Task: estimate the PBEsol result for the P_Ga defect in GaSb (neutral charge state) (remark: rough, as its electronic state depends on the k-points).
Answer: d(P–Sb) for the 4 closest Sb atoms 2.67 Å